| Crystal | Case | Method | Remark | Vertical emission energy if radiative (electron capture at charge +4) [eV] | Vertical photoionization energy (hole release from charge +4) [eV] |
|---|---|---|---|---|---|
| ferroelectric orthorhombic HfO2 | point defect N_O, O sublattice position coordinated by 3 Hf atoms, mean separation 2.10 Å, total spin magnetization 1 μB (charge state +4), 0 μB (charge state +3) | HSE06 | it has rearranged away from the named sites; one charge is never the lowest (negative U); such energies were too low in their lab check | 3.74 | 2.35 |